compound, symmetry, case, functional, cleavage energy [J/m^2]
4Hc-tantalum(IV) selenide, -, "2D sheet, 1 layer", PBE+D3(BJ), 0.58
ordered In0.5Ga0.5Se, R3m, "2D sheet, 2 layers", DFT-LDA, 0.17